We ran DFT-r2SCAN on a pair made of P at the C position and vanadium at the Si position in 4H-silicon carbide (4H polytype, charge 0, C3v symmetry, atom: the defect's P, with 3 Si and 1 V as neighbours) and found that its single-atom (Einstein) wavenumber (stiffest axis, with all other atoms held) is 460 cm-1, its single-atom (Einstein) wavenumber (middle axis, with all other atoms held) is 458 cm-1 and its single-atom (Einstein) wavenumber (softest axis, with all other atoms held) is 442 cm-1.
When Al on Sc's site next to F on O's site in cubic Sc2O3 (Ia-3) (charge +1, C1 symmetry, atom: the defect's F, with 3 Sc, 1 Al and 3 O as neighbours) is calculated with DFT-r2SCAN, the single-atom (Einstein) wavenumber (stiffest axis, with all other atoms held) is 375 cm-1, the single-atom (Einstein) wavenumber (middle axis, with all other atoms held) is 299 cm-1 and the single-atom (Einstein) wavenumber (softest axis, with all other atoms held) is 196 cm-1.
We ran DFT-r2SCAN on the Si_Ga-Te_P associate in gallium phosphide (charge 0, C3v symmetry, atom: the defect's Si, with 3 P as neighbours) and found that its single-atom (Einstein) wavenumber (stiffest axis, with all other atoms held) is 359 cm-1, its single-atom (Einstein) wavenumber (middle axis, with all other atoms held) is 359 cm-1 and its single-atom (Einstein) wavenumber (softest axis, with all other atoms held) is 218 cm-1.
When P_Ge in alpha-quartz germanium dioxide (P3121, trigonal) (charge +1, C2 symmetry, atom: the defect's P, with 4 O as neighbours) is calculated with DFT-r2SCAN, the single-atom (Einstein) wavenumber (stiffest axis, with all other atoms held) is 757 cm-1, the single-atom (Einstein) wavenumber (middle axis, with all other atoms held) is 731 cm-1 and the single-atom (Einstein) wavenumber (softest axis, with all other atoms held) is 716 cm-1.
When the Be_B-C_N associate in c-boron nitride (charge -1, C3v symmetry, atom: the defect's C, with 3 B and 1 Be as neighbours) is calculated with PBEsol at r2SCAN's lattice, the single-atom (Einstein) wavenumber (stiffest axis, with all other atoms held) is 974 cm-1.
When Ga on In's site next to N on O's site in bixbyite In2O3 (Ia-3) (charge +3, C1 symmetry, atom: the defect's N, with 1 O and 1 Ga as neighbours) is calculated with DFT-r2SCAN, the single-atom (Einstein) wavenumber (stiffest axis, with all other atoms held) is 1043 cm-1, the single-atom (Einstein) wavenumber (middle axis, with all other atoms held) is 374 cm-1 and the single-atom (Einstein) wavenumber (softest axis, with all other atoms held) is 211 cm-1.
We ran DFT-r2SCAN on the Al_Ga-N_i associate in gallium nitride (charge +1, Cs symmetry, atom: the defect's Al, with 4 N as neighbours) and found that its single-atom (Einstein) wavenumber (stiffest axis, with all other atoms held) is 510 cm-1, its single-atom (Einstein) wavenumber (middle axis, with all other atoms held) is 491 cm-1 and its single-atom (Einstein) wavenumber (softest axis, with all other atoms held) is 431 cm-1.
When the Bi_Si-S_Si associate in silicon (charge 0, Cs but nearly C3v symmetry, atom: the defect's S, with 3 Si as neighbours) is calculated with HSE06 at r2SCAN's lattice, the single-atom (Einstein) wavenumber (stiffest axis, with all other atoms held, 64-site cell, one k-point) is 297 cm-1.